Calculated properties

| crystal | symmetry | case | theory | remark | surface formation energy [J/m^2] | expt. |
|---|---|---|---|---|---|---|
| Re6Sr4O19 | P-3m1, #164 | (10-12) slab | r²SCAN | - | 0.9 | - |
| PdMg5Si | P4/mmm, #123 | (101) slab | r²SCAN | - | 0.8 | - |
| (SF3)(BF4) | I-42m | (110) surface | r2SCAN+rVV10 | - | 0.0 | - |
| Cd2Sn2SbP3 | C2 | (100) surface | r2SCAN+rVV10 | - | 0.7 | - |
| CdCu2GeTe3S | Cm, #8 | (001) slab | r2SCAN+rVV10 | - | 0.5 | - |
| Al2GaZn | R3m, #160 | (10-14) slab | r2SCAN+rVV10 | - | 0.9 | - |
| zinc(II) oxide | - | (21-30) slab | r²SCAN | - | 1.2 | - |
| sodium bismuth sulfide | C2/c, #15 | (110) slab | r²SCAN | - | 0.3 | - |
| Bi2InRh3 | P6/mmm, #191 | (10-12) slab | r2SCAN+rVV10 | - | 1.1 | - |
| V3B2 | P4/mbm, #127 | (201) slab | r²SCAN | - | 3.5 | - |
| SrCoSiH | P4/nmm | (001) surface, no spin | r²SCAN | - | 1.1 | - |
| Ga3Ag | Pmm2, #25 | (011) slab | r2SCAN+rVV10 | - | 0.7 | - |
| Cu2HfSe3 | C2/m | (100) surface | r²SCAN | - | 0.3 | - |
| Au2Cu3 | I4/mmm, #139 | (103) slab | r2SCAN+rVV10 | - | 1.6 | Cu0.6Au0.4 (alloy): mean surface energy = 0.93 J/m² (1123 K) |
| WTaSi4 | P4/nmm, #129 | (110) slab | r²SCAN | - | 2.4 | - |
| AgSi2As3 | Cc, #9 | (11-1) slab | r2SCAN+rVV10 | - | 0.7 | - |
| MnB4 | P42/nmc | (103) surface | r²SCAN | - | 0.3 | - |
| IrTaGe | F-43m, #216 | (110) slab | r²SCAN | - | 2.6 | - |
| AlGe2As | Pmm2, #25 | (100) slab | r²SCAN | - | 1.1 | - |
| hexagonal Sb2Te | P-3m1, #164 | (01-13) slab | r2SCAN+D4 | - | 0.4 | - |
| SnCuPd2 | P4/mmm, #123 | (112) slab | r²SCAN | - | 1.2 | - |
| Zn4CuY | P-6m2, #187 | (0001) slab | GGA-PBEsol | - | 1.5 | - |
| Ti8La7O24 | R32, #155 | (21-31) slab | r²SCAN | - | 1.3 | - |
| Zn10Mg5Ca3 | Cc, #9 | (131) slab | r²SCAN | - | 0.9 | - |
| InPtSc | P-62m, #189 | (30-32) slab | r²SCAN | - | 1.3 | - |
| MgSi3P2 | I-4m2 | (116) surface | r²SCAN | - | 1.0 | - |
| Be3FeMo2Ta6 | P-3m1, #164 | (10-10) slab | r²SCAN | - | 2.8 | - |
| OsRuRe | Ama2, #40 | (010) slab | r²SCAN | - | 3.3 | - |
| Ta2Zr3Hf2ZnO16 | P1, #1 | (110) slab | r²SCAN | perhaps lowered by a distortion | 1.4 | - |
| Pb2AlTaO6 | Fm-3m | (110) surface | r²SCAN | - | 1.1 | - |
| orthorhombic silver(I) thiocyanate | Pnnm, #58 | (011) slab | r²SCAN | - | 0.1 | - |
| Sb2TeO8 | P21/c | (111) surface | r²SCAN | - | 1.3 | - |